Calculated properties

Co (P6$_{3}$/mmc, no. 194), (0001) cleavage through a layer of substitutional Sb on Co sites, Γ_Sb = 4.78 nm⁻² (1 per 4 primitive 2D cells), cell charge q = 0, cut between atomic planes spaced by 1.98 Å, post-cleavage state with Sb on the geometry-optimized surface by PBEsol -> Bader charge of Sb 0.12 e, shortest Sb-Co distance 2.585 Å, height of Sb above the outermost host atom 0.80 Å, magnetic moment of Sb 0.02 μB
densified SiO$_{2}$ glass, one CO2 molecule, at one cell's bottleneck, in a ring of 9 Si and 9 O atoms, centred 1.87 Å from the nearest atom of the undisturbed glass, closest contact O to O 2.25 Å, at the transition state by r2SCAN+rVV10 (remark: the glass is a bond-switching model) -> Bader charge of the molecule -0.07 e, longest bond length in the molecule 1.164 Å, largest displacement of an atom of the glass 0.50 Å, strain energy of the glass 1.21 eV
ordinary oxygen site in the vicinity of the interface of amorphous HfO$_{2}$ on amorphous InGa$_{3}$Zn$_{2}$O$_{8}$, 6.3 Å into the amorphous InGa3Zn2O8 from interface 2, total charge +1, reaction: O-H → H on another O, sought towards the channel's middle by r²SCAN (remark: one path at one site in one model; the start is hardly a minimum; the reactants have a lower arrangement; the products have a lower arrangement; only H's modes are counted, with one too many at the saddle; not checked against measurements) -> zero-point correction to the forward barrier (with hydrogen) -0.016 eV, zero-point correction to the forward barrier (with deuterium) -0.011 eV, zero-point correction to the reverse barrier (with hydrogen) -0.027 eV, zero-point correction to the reverse barrier (with deuterium) -0.019 eV, zero-point correction to the reaction energy (with hydrogen) 0.011 eV, zero-point correction to the reaction energy (with deuterium) 0.008 eV
3-layer stack of MoSi2N4 in AbBcBbA BaAcAaB AbBcBbA stacking, stacking notation starts at the bottom, capitals mark anions by rev-vdW-DF2 (remark: not checked against measurements) -> spacing between the facing atomic planes of layers 1 and 2 (from the bottom) 2.894 Å, spacing between the facing atomic planes of layers 2 and 3 (from the bottom) 2.894 Å
AlN, vacancy on the Al sublattice ($\mathrm{V_{Al}}$), charge -1, spin 1, about Cs symmetry, nucleus: Al with 4 N at 1.86 to 1.90 Å, 1.89 Å from the atom with the most spin by PBEsol on HSE06 geometries -> quadrupole coupling eQVzz/h of ²⁷Al -4.30 MHz, net spin on the atom (in its Voronoi cell) 0.005 electrons
V_O–H complex near the a-Al$_{2}$O$_{3}$/a-InGa$_{3}$Zn$_{2}$O$_{8}$ interface, within non-crystalline Al$_{2}$O$_{3}$, 1.2 Å from interface no. 1 by HSE06 (remark: one site in one model; the passivant doesn't stay bonded at the defect; includes a wider rearrangement of the stack; its depth differs with its charge; this method missed its lab check) -> transition level above valence band of amorphous InGa3Zn2O8 (+3/+1) 2.84 eV
GeSi$_{3}$ (P$\bar{4}$m2, no. 115), Mo incorporated on the Si sublattice ($\mathrm{Mo_{Si}}$), ordered alloy, Wyckoff 1c, site NN: 4 Si, d$_{avg}$ = 2.36 Å by r²SCAN (remark: may be far off, from a poor partition) -> Bader charge of the Mo atom (defect charge 0) 0.29 e, Bader charge of the Mo atom (defect charge -1) 0.19 e
Sb on Ta's site in amorphous TaN, mean over sites by RPBE on r2SCAN geometries (remark: not checked against measurements; a learned potential made the glass; some hops don't start from their lowest state; only 2 sites gave a value; sites were chosen for an easy hop of the host's atom) -> barrier to hop into a neighbouring Ta vacancy 0.29 eV